Simulation summary

compound  space group  case  method  remark  formation enthalpy [eV/atom]
Ca2CdZnSe2S2  Pm  2 + 2 superlattice  HSE06  -  -1.34
Hf2TaNbCr8  P-4m2, tetragonal  (2,2) superlattice  TM  doubtful: it includes the strain energy of another functional's geometry  -0.07
HfBiSb  P4/nmm  1 + 1 superlattice  PBEsol  -  -0.20
RuSiTe4  Pca21  2 + 2 superlattice  PET-OMat-S (machine-learned potential)  -  -0.06